First-principles data

We ran r2SCAN+rVV10 on one He atom in vitreous TiO2 (at one cell's bottleneck, in a ring of 4 Ti and 4 O atoms, centred 1.87 Å from the nearest atom of the undisturbed glass, closest contact He to O 2.00 Å) (remark: a learned potential made the glass) and found that its length of the hop over the barrier is 3.9 Å, its largest net move of an atom of the glass in the hop over the barrier is 0.2 Å, its barrier of that single hop from its shallower side (at coarser settings) is 0.38 eV and its barrier of that single hop from its deeper side (at coarser settings) is 1.05 eV.
We ran r2SCAN+rVV10 on one H2O molecule in porous organosilicate glass (SiCOH) with a CH3:Si ratio of 2:3 (Si27C18O45H54 model) (at one cell's bottleneck, centred 2.07 Å from the nearest atom of the undisturbed glass, closest contact H to O 1.98 Å) (remark: the glass is a bond-switching model) and found that its length of the hop over the barrier is 2.9 Å, its largest net move of an atom of the glass in the hop over the barrier is 0.2 Å, its barrier of that single hop from its shallower side (at coarser settings) is 0.03 eV and its barrier of that single hop from its deeper side (at coarser settings) is 0.05 eV.
When one NO molecule in vitreous SiO2 (at one cell's bottleneck, in a ring of 7 Si and 7 O atoms, centred 2.22 Å from the nearest atom of the undisturbed glass, closest contact N to O 2.51 Å) is calculated with r2SCAN+rVV10 (remark: a learned potential made the glass; the search can miss sites where the gas takes an electron or reacts), the length of the hop over the barrier is 4.9 Å, the largest net move of an atom of the glass in the hop over the barrier is 0.1 Å, the barrier of that single hop from its shallower side (at coarser settings) is 0.56 eV and the barrier of that single hop from its deeper side (at coarser settings) is 0.81 eV.
We ran r2SCAN+rVV10 on one NH3 molecule in vitreous Si4O5N2 (at one cell's bottleneck, in a ring of 8 Si, 4 N and 4 O atoms, centred 1.95 Å from the nearest atom of the undisturbed glass, closest contact H to O 2.32 Å) (remark: a learned potential made the glass) and found that its length of the hop over the barrier is 2.2 Å, its largest net move of an atom of the glass in the hop over the barrier is 0.7 Å, its barrier of that single hop from its shallower side (at coarser settings) is 0.35 eV and its barrier of that single hop from its deeper side (at coarser settings) is 0.37 eV.
When one NH3 molecule in CH2-bridged OSG (SiCOH) with CH2 at 25% of the bridging sites (modeled as Si32C16O48H32) (at one cell's bottleneck, in a ring of 9 Si, 3 C and 6 O atoms, centred 2.07 Å from the nearest atom of the undisturbed glass, closest contact H to O 1.94 Å) is calculated with r2SCAN+rVV10 (remark: the glass is a bond-switching model), the length of the hop over the barrier is 3.7 Å, the largest net move of an atom of the glass in the hop over the barrier is 1.5 Å, the barrier of that single hop from its shallower side (at coarser settings) is 0.32 eV and the barrier of that single hop from its deeper side (at coarser settings) is 0.61 eV.
When one Kr atom in amorphous SiCN:H dielectric whose H atomic fraction is 21% (represented by Si46N32C26H28) (at one cell's bottleneck, in a ring of 9 Si, 4 C and 5 N atoms, centred 1.28 Å from the nearest atom of the undisturbed glass, closest contact Kr to H 2.17 Å) is calculated with r2SCAN+rVV10 (remark: the glass is a bond-switching model), the length of the hop over the barrier is 6.2 Å, the largest net move of an atom of the glass in the hop over the barrier is 0.5 Å, the barrier of that single hop from its shallower side (at coarser settings) is 2.10 eV and the barrier of that single hop from its deeper side (at coarser settings) is 3.14 eV.
When one CO molecule in amorphous SiCN:H dielectric whose H atomic fraction is 39% (represented by Si36N22C28H54) (at one cell's bottleneck, centred 2 Å from the nearest atom of the undisturbed glass, closest contact C to H 2.14 Å) is calculated with r2SCAN+rVV10 (remark: the glass is a bond-switching model; for the intact gas, which may also react with the glass), the length of the hop over the barrier is 4.9 Å, the largest net move of an atom of the glass in the hop over the barrier is 0.8 Å, the barrier of that single hop from its shallower side (at coarser settings) is 0.36 eV and the barrier of that single hop from its deeper side (at coarser settings) is 0.47 eV.
When one CO molecule in amorphous hydrogenated silicon carbide (a-SiC:H) containing 42 at.% hydrogen (Si40C44H60 model) (at one cell's bottleneck, in a ring of 10 Si and 10 C atoms, centred 1.61 Å from the nearest atom of the undisturbed glass, closest contact C to H 1.85 Å) is calculated with r2SCAN+rVV10 (remark: the glass is a bond-switching model; for the intact gas, which may also react with the glass), the length of the hop over the barrier is 5.6 Å, the largest net move of an atom of the glass in the hop over the barrier is 2.4 Å, the barrier of that single hop from its shallower side (at coarser settings) is 1.15 eV and the barrier of that single hop from its deeper side (at coarser settings) is 2.09 eV.
We ran r2SCAN+rVV10 on one NO molecule in a-SiOCN containing 11 at.% H (Si40O40N18C10H14 cell) (at one cell's bottleneck, in a ring of 7 Si, 2 N and 5 O atoms, centred 1.8 Å from the nearest atom of the undisturbed glass, closest contact N to O 2.40 Å) (remark: the glass is a bond-switching model; the search can miss sites where the gas takes an electron or reacts) and found that its length of the hop over the barrier is 6.5 Å, its largest net move of an atom of the glass in the hop over the barrier is 0.1 Å, its barrier of that single hop from its shallower side (at coarser settings) is 1.90 eV and its barrier of that single hop from its deeper side (at coarser settings) is 1.94 eV.
When one Ne atom in fluorinated silica glass (SiOF) at 7 at.% F (simulated as Si36F8O68) (at one cell's bottleneck, in a ring of 7 Si and 7 O atoms, centred 2.04 Å from the nearest atom of the undisturbed glass, closest contact Ne to O 2.49 Å) is calculated with r2SCAN+rVV10 (remark: the glass is a bond-switching model), the length of the hop over the barrier is 5.3 Å, the largest net move of an atom of the glass in the hop over the barrier is 0.2 Å, the barrier of that single hop from its shallower side (at coarser settings) is 0.23 eV and the barrier of that single hop from its deeper side (at coarser settings) is 0.34 eV.
We ran r2SCAN+rVV10 on one CO molecule in borophosphosilicate glass (BPSG) with 3 B and 2 P atoms per 14 Si atoms (Si28B6P4O75 cell) (at one cell's bottleneck, in a ring of 5 Si, 1 B, 1 P and 7 O atoms, centred 2.03 Å from the nearest atom of the undisturbed glass, closest contact C to O 2.41 Å) (remark: the glass is a bond-switching model) and found that its length of the hop over the barrier is 4.6 Å, its largest net move of an atom of the glass in the hop over the barrier is 0.4 Å, its barrier of that single hop from its shallower side (at coarser settings) is 0.30 eV and its barrier of that single hop from its deeper side (at coarser settings) is 0.83 eV.
When one HCl molecule in a-C:H with 36 at.% H (modeled as C96H54) (at one cell's bottleneck, in a ring of 17 C atoms, centred 1.51 Å from the nearest atom of the undisturbed glass, closest contact H to C 1.92 Å) is calculated with r2SCAN+rVV10 (remark: the glass is a bond-switching model; for the intact gas, which may also react with the glass), the length of the hop over the barrier is 5.0 Å, the largest net move of an atom of the glass in the hop over the barrier is 1.1 Å, the barrier of that single hop from its shallower side (at coarser settings) is 1.39 eV and the barrier of that single hop from its deeper side (at coarser settings) is 2.10 eV.
When one HCl molecule in amorphous Si42C10O64 cell representing H-free SiOC with 9 at.% C (at one cell's bottleneck, in a ring of 8 Si, 2 C and 6 O atoms, centred 1.79 Å from the nearest atom of the undisturbed glass, closest contact H to O 1.58 Å) is calculated with r2SCAN+rVV10 (remark: the glass is a bond-switching model; for the intact gas, which may also react with the glass), the length of the hop over the barrier is 8.5 Å, the largest net move of an atom of the glass in the hop over the barrier is 0.3 Å, the barrier of that single hop from its shallower side (at coarser settings) is 3.16 eV and the barrier of that single hop from its deeper side (at coarser settings) is 4.50 eV.
We ran r2SCAN+rVV10 on one He atom in vitreous Si2N2O (at one cell's bottleneck, in a ring of 7 Si, 6 N and 1 O atoms, centred 1.91 Å from the nearest atom of the undisturbed glass, closest contact He to O 2.04 Å) (remark: a learned potential made the glass) and found that its length of the hop over the barrier is 2.6 Å, its largest net move of an atom of the glass in the hop over the barrier is 0.0 Å, its barrier of that single hop from its shallower side (at coarser settings) is 0.30 eV and its barrier of that single hop from its deeper side (at coarser settings) is 0.63 eV.
When one Xe atom in threefold-coordinated (sp²) amorphous BN (at one cell's bottleneck, in a ring of 9 B and 9 N atoms, centred 1.52 Å from the nearest atom of the undisturbed glass, closest contact Xe to B 2.63 Å) is calculated with r2SCAN+rVV10 (remark: the glass is a bond-switching model; bonds of the glass change), the length of the hop over the barrier is 8.1 Å, the largest net move of an atom of the glass in the hop over the barrier is 0.3 Å, the barrier of that single hop from its shallower side (at coarser settings) is 2.69 eV and the barrier of that single hop from its deeper side (at coarser settings) is 3.86 eV.
We ran r2SCAN+rVV10 on one H2O molecule in amorphous SiO2 with one OH group to six Si (modelled as Si36O75H6) (at one cell's bottleneck, in a ring of 7 Si and 7 O atoms, centred 2.25 Å from the nearest atom of the undisturbed glass, closest contact H to O 1.62 Å) (remark: the glass is a bond-switching model; a lower path may be missing) and found that its length of the hop over the barrier is 2.4 Å, its largest net move of an atom of the glass in the hop over the barrier is 1.2 Å, its barrier of that single hop from its shallower side (at coarser settings) is 0.42 eV and its barrier of that single hop from its deeper side (at coarser settings) is 0.45 eV.
We ran r2SCAN+rVV10 on one He atom in amorphous HfSiO4 (at one cell's bottleneck, in a ring of 2 Hf, 3 Si and 5 O atoms, centred 2.28 Å from the nearest atom of the undisturbed glass, closest contact He to O 2.39 Å) (remark: a learned potential made the glass) and found that its length of the hop over the barrier is 4.9 Å, its largest net move of an atom of the glass in the hop over the barrier is 0.1 Å, its barrier of that single hop from its shallower side (at coarser settings) is 0.16 eV and its barrier of that single hop from its deeper side (at coarser settings) is 0.28 eV.
When one He atom in vitreous ZrO2 (at one cell's bottleneck, in a ring of 3 Zr and 3 O atoms, centred 1.29 Å from the nearest atom of the undisturbed glass, closest contact He to O 1.98 Å) is calculated with r2SCAN+rVV10 (remark: a learned potential made the glass; bonds of the glass change), the length of the hop over the barrier is 5.1 Å, the largest net move of an atom of the glass in the hop over the barrier is 0.6 Å, the barrier of that single hop from its shallower side (at coarser settings) is 1.20 eV and the barrier of that single hop from its deeper side (at coarser settings) is 2.14 eV.
When one He atom in amorphous HfO2 (at one cell's bottleneck, in a ring of 4 Hf and 4 O atoms, centred 1.38 Å from the nearest atom of the undisturbed glass, closest contact He to O 1.94 Å) is calculated with r2SCAN+rVV10 (remark: a learned potential made the glass; bonds of the glass change), the length of the hop over the barrier is 4.5 Å, the largest net move of an atom of the glass in the hop over the barrier is 0.1 Å, the barrier of that single hop from its shallower side (at coarser settings) is 1.46 eV and the barrier of that single hop from its deeper side (at coarser settings) is 1.87 eV.
When one CO molecule in Si30C10O55H30 supercell representing OSG (SiCOH) with 1 terminal methyl per 3 Si (at one cell's bottleneck, in a ring of 12 Si and 12 O atoms, centred 1.68 Å from the nearest atom of the undisturbed glass, closest contact O to H 2.33 Å) is calculated with r2SCAN+rVV10 (remark: the glass is a bond-switching model), the length of the hop over the barrier is 5.2 Å, the largest net move of an atom of the glass in the hop over the barrier is 1.0 Å, the barrier of that single hop from its shallower side (at coarser settings) is 0.29 eV and the barrier of that single hop from its deeper side (at coarser settings) is 0.38 eV.
When one H2 molecule in vitreous TiSi2O6 (at one cell's bottleneck, in a ring of 3 Ti, 4 Si and 7 O atoms, centred 2.05 Å from the nearest atom of the undisturbed glass, closest contact H to O 2.15 Å) is calculated with r2SCAN+rVV10 (remark: a learned potential made the glass), the length of the hop over the barrier is 5.0 Å, the largest net move of an atom of the glass in the hop over the barrier is 0.1 Å, the barrier of that single hop from its shallower side (at coarser settings) is 0.47 eV and the barrier of that single hop from its deeper side (at coarser settings) is 0.48 eV.
When one N2 molecule in amorphous SiBCN with 8% H (modelled as Si28B24N54C8H10) (at one cell's bottleneck, in a ring of 8 Si, 3 B and 11 N atoms, centred 1.91 Å from the nearest atom of the undisturbed glass, closest contact N to H 2.21 Å) is calculated with r2SCAN+rVV10 (remark: the glass is a bond-switching model; for the intact gas, which may also react with the glass), the length of the hop over the barrier is 6.3 Å, the largest net move of an atom of the glass in the hop over the barrier is 0.2 Å, the barrier of that single hop from its shallower side (at coarser settings) is 1.52 eV and the barrier of that single hop from its deeper side (at coarser settings) is 1.52 eV.